r²SCAN+rVV10 predicts that CrO3 (chromium(VI) oxide) (P2_1/c, #14) has a square root of the a-axis mean-square displacement of Cr at 298 K of 0.150 Å, a b-axis RMS displacement of Cr at 298 K of 0.173 Å, a u_rms,∥c(Cr, 298 K) of 0.146 Å, a square root of the a-axis mean-square displacement of O at 298 K of 0.181 Å, a b-axis RMS displacement of O at 298 K of 0.209 Å and a u_rms,∥c(O, 298 K) of 0.174 Å.
r²SCAN gives Cu3TaSe3S (R3m) a m* (hole polaron) of 0.86 m_e.
r²SCAN predicts that Pt2Ba3 (R-3c, #167) has an EFG Vzz (Pt) of -5.54 ×10²¹ V/m² and an EFG asymmetry parameter η at the Pt site of 0.00.
r²SCAN + spin-orbit coupling gives RhMn2S6 (C2/m, #12) an orbital magnetic moment of manganese with spins along [0.56 0 1] of 0.004 Bohr magnetons, an orbital magnetic moment of rhodium with spins along [0.56 0 1] of 0.010 Bohr magnetons, an orbital magnetic moment of manganese with spins along [−0.31 0 1] of 0.001 Bohr magnetons and an orbital magnetic moment of rhodium with spins along [−0.31 0 1] of 0.009 Bohr magnetons.
r²SCAN + spin-orbit coupling gives CoNbTi4 (C2/m, #12) an orbital magnetic moment of cobalt with spins along [401] of 0.050 Bohr magnetons.
r²SCAN+rVV10 with HSE06 band edges predicts that an orthorhombic W2C(010) contact on orthorhombic FeSe2(010) (remark: this method failed a lab check: a barrier's change between two metals on one substrate) has an n-type SBH of 0.75 eV and a p-type SBH of 0.80 eV.
r²SCAN predicts that Ir2La4Ge (I-42d, #122) has an EFG Vzz (Ir) of -31.2 ×10²¹ V/m² and an EFG asymmetry parameter η at the Ir site of 0.23.
r²SCAN predicts that Zn3IrLa2Ge4 (P-4m2, #115) has an unsigned quadrupole coupling constant (QCC) of Ir of 91.2 MHz and a highest pure quadrupole resonance frequency of iridium of 45.6 MHz.
r²SCAN + spin-orbit coupling predicts that In2Rh3V (P4/mmm, #123) has a μ_orb of V (spins ∥ b) of 0.004 Bohr magnetons.
r²SCAN + spin-orbit coupling predicts that IrZrCaO6 (P-31c, #163) has an orbital magnetic moment of iridium with spins along [0.18 0 1] of -0.030 Bohr magnetons, an orbital magnetic moment of oxygen with spins along [0.18 0 1] of 0.011 Bohr magnetons, an orbital magnetic moment of iridium with spins along [120] of -0.020 Bohr magnetons and an orbital magnetic moment of oxygen with spins along [120] of 0.012 Bohr magnetons.
r²SCAN with HSE06 band edges gives Cl on O's site in BaTa2O6 (P-31m) (in the growth that favours it most) (remark: further charges may be stable) a formation energy (EF = Eg/2) of 0.25 eV.
r²SCAN + spin-orbit coupling predicts that Ru2CoLa2 (Immm, #71) has an orbital contribution to the La magnetic moment with spins oriented along the c axis of 0.002 Bohr magnetons, an orbital contribution to the Ru magnetic moment with spins oriented along the c axis of 0.031 Bohr magnetons, a La orbital moment for magnetization along the a axis of -0.003 Bohr magnetons and a Ru orbital moment for magnetization along the a axis of 0.026 Bohr magnetons.
HSE06 gives a germanium vacancy defect in Na8GeAs4 (Fd-3m, #227) (remark: further charges may be stable) a (+1/+2) CTL above the VBM of 0.40 eV and a (+1/+2) CTL below the CBM of 0.30 eV.
r²SCAN predicts that MnGe2 (C2/m, #12) has a critical temperature for antiferromagnetic order of 578 K, a magnetic transition temperature from mean-field theory (MFT) of 719 K, a TCW of -292 K and an energy span of the magnon dispersion of 281 meV.
r²SCAN gives Sn4Pd3MnLa2 (P-4m2, #115) a modulus of rigidity of 18.1 GPa, a Young's modulus E of 50.9 GPa and a universal anisotropy index A^U of 2.4.
HSE06 gives an oxygen vacancy defect adjacent to tin replacing gallium in β-gallia (remark: Sn_Ga–v_O(+3) is lower with its parts further apart) a total spin moment for q = +3 of 0 Bohr magnetons.